Calculated properties

HSE06 hybrid DFT gives a substitutional In impurity at the Pb site (In_Pb) (site 1 of 3) in SnPb5Te6 (P-3m1, trigonal) (1 in 15) (remark: doubtful: it includes the strain energy of another functional's geometry) a substitution energy of 0.6 eV.
DFT (PBEsol) predicts that a substitutional Cd impurity at the Ga site (Cd_Ga) (site 1 of 3) in Ga5In2Sb7 (I-4m2, tetragonal) (1 in 10) has a substitution energy of 0.5 eV.
DFT-LDA gives Ni substituting for Pt in PtTe2 (P-3m1) (1 in 9) (remark: doubtful: it includes the strain energy of another functional's geometry) a substitution energy of 0.5 eV.
r2SCAN meta-GGA predicts that a substitutional Mg impurity at the Ca site (Mg_Ca) in HfCaN2 (R-3m, rhombohedral) (1 in 16) has a substitution energy of 1.0 eV.
HSE06 hybrid DFT gives Al substituting for Si in Ba2PtSi (Amm2) (1 in 8) a substitution energy of 0.6 eV.
r2SCAN meta-GGA gives a substitutional N impurity at the As site (N_As) (site 2 of 2) in In4PAs2Sb (I-4, tetragonal) (1 in 8) a substitution energy of 1.9 eV.
MS1 gives a substitutional Zr impurity at the Ti site (Zr_Ti) in Al2Ti (I41/amd, tetragonal) (1 in 8) (remark: doubtful: it includes the strain energy of another functional's geometry) a substitution energy of -0.2 eV.
OFR2 gives O substituting for N (site 5 of 6) in HfZr4NbN6 (P3m1) (1 in 18) (remark: doubtful: it includes the strain energy of another functional's geometry) a substitution energy of -1.1 eV.
r2SCAN meta-GGA predicts that a substitutional Pd impurity at the Rh site (Pd_Rh) (next to 2 Al and 10 Rh) in AlRh7 (Fm-3m, cubic) (1 in 28) has a substitution energy of 0.2 eV.
HSE06 hybrid DFT gives Pb substituting for Ga (site 3 of 7) in Ga7PAs5Sb (P1) (1 in 14) (remark: doubtful) a substitution energy of 2.0 eV.
DFT-LDA gives Ge substituting for B (site 1 of 2) in InAl3B2As6 (P1) (1 in 4) (remark: doubtful: it includes the strain energy of another functional's geometry) a substitution energy of -1.2 eV.
r²SCAN+rVV10 gives a substitutional Pb impurity at the In site (Pb_In) (site 3 of 4) in In4NP2As (P1, triclinic) (1 in 16) a substitution energy of 1.0 eV.
HSE06+D3(BJ) predicts that a substitutional In impurity at the Pb site (In_Pb) in Pb2BaC2O6F2 (R-3m, rhombohedral) (1 in 8) (remark: doubtful: it includes the strain energy of another functional's geometry) has a substitution energy of 1.1 eV.
DFT (PBEsol) gives a substitutional Hg impurity at the Au site (Hg_Au) (site 2 of 3) in CuAu3 (C2/m, monoclinic) (1 in 24) a substitution energy of 0.2 eV.
HSE06 hybrid DFT gives a substitutional Pb impurity at the In site (Pb_In) (site 2 of 4) in AlIn4As3Sb2 (P1, triclinic) (1 in 12) (remark: doubtful) a substitution energy of 1.4 eV.
DFT (PBEsol) gives a substitutional Sn impurity at the In site (Sn_In) (next to 2 Sb and 4 Se) in In2SbSe (P4/mmm, tetragonal) (1 in 16) (remark: doubtful) a substitution energy of 0.0 eV.
DFT (PBEsol) predicts that C substituting for Si (next to 8 Mo and 2 Si) in Mo5Si3 (C2/c) (1 in 12) has a substitution energy of 3.1 eV.
DFT (PBEsol) predicts that a substitutional Si impurity at the Al site (Si_Al) (site 1 of 2) in Al3Ru5Ta2 (P-1, triclinic) (1 in 9) has a substitution energy of -0.2 eV.
SevenNet-0 (machine-learned potential) predicts that a substitutional Fe impurity at the Pd site (Fe_Pd) in NiPdPtSc (Pmmm, orthorhombic) (1 in 8) has a substitution energy of 0.9 eV.
r2SCAN meta-GGA predicts that a substitutional Mg impurity at the Ag site (Mg_Ag) in Ag3Pt (Pm-3m, cubic) (1 in 24) has a substitution energy of -1.4 eV.
DFT (PBEsol) predicts that a substitutional I impurity at the S site (I_S) (next to 1 Ag, 2 Y and 1 Zr) in ZrAgYS4 (Imma, orthorhombic) (1 in 16) has a substitution energy of 0.6 eV.
SCAN+rVV10 predicts that a substitutional Re impurity at the Cd site (Re_Cd) in wurtzite cadmium sulfide (1 in 18) (remark: doubtful: it includes the strain energy of another functional's geometry) has a substitution energy of 4.6 eV.
PET-OMat-S (machine-learned potential) gives Fe substituting for Ni (site 3 of 4) in Ti2MoNi9 (P4/mmm) (1 in 36) a substitution energy of 0.1 eV.
optB88-vdW predicts that a substitutional In impurity at the Cd site (In_Cd) in ordered Cd0.25Hg0.75Se (I-42m, tetragonal) (1 in 4) (remark: doubtful: it includes the strain energy of another functional's geometry) has a substitution energy of 0.2 eV.
SevenNet-0 (machine-learned potential) predicts that a substitutional Br impurity at the O site (Br_O) in Ti3SiO (Cmcm, orthorhombic) (1 in 6) has a substitution energy of 4.8 eV.
MACE-MPA-0 (machine-learned potential) gives a substitutional O impurity at the S site (O_S) (site 2 of 4) in wurtzite-kesterite ZnAg2SiS4 (1 in 16) a substitution energy of -1.8 eV.
rVV10 gives a substitutional Ge impurity at the S site (Ge_S) (site 3 of 3) in hafnium trisulfide (P21/m, monoclinic) (1 in 24) a substitution energy of 4.3 eV.
r2SCAN meta-GGA gives a substitutional Zn impurity at the Li site (Zn_Li) in MgLiH3 (R-3, rhombohedral) (1 in 8) a substitution energy of 3.2 eV.
HSE06 hybrid DFT predicts that a substitutional As impurity at the Sb site (As_Sb) in TlCs2Sb (Imm2, orthorhombic) (1 in 9) (remark: doubtful: it includes the strain energy of another functional's geometry) has a substitution energy of 0.2 eV.
HSE06 hybrid DFT predicts that a substitutional Cd impurity at the Al site (Cd_Al) in Al2Zn3Ag2 (C2/m, monoclinic) (1 in 8) (remark: doubtful: it includes the strain energy of another functional's geometry) has a substitution energy of 0.1 eV.
optPBE-vdW gives a substitutional Ga impurity at the Al site (Ga_Al) in AlNiLa (P21/c, monoclinic) (1 in 8) a substitution energy of -0.1 eV.
r2SCAN meta-GGA gives a substitutional Te impurity at the Se site (Te_Se) (4-fold site) in InRh4Se8 (I-4m2, tetragonal) (1 in 16) a substitution energy of 0.4 eV.